Calculated properties

crystal	space group	theory	result
tetragonal Pd₂Ag₂Zn	I4/mmm, #139	r2SCAN	imaginary part of the interband dielectric function at 3 eV 7.9; imaginary part of the interband dielectric function at 5 eV 4.6
Pt2Ag8Au	C2/m	r2SCAN	imaginary part of the interband dielectric function at 0.5 eV 89; imaginary part of the interband dielectric function at 0.75 eV 39; imaginary part of the interband dielectric function at 1 eV 19; imaginary part of the interband dielectric function at 1.25 eV 15; imaginary part of the interband dielectric function at 1.5 eV 14; imaginary part of the interband dielectric function at 2 eV 11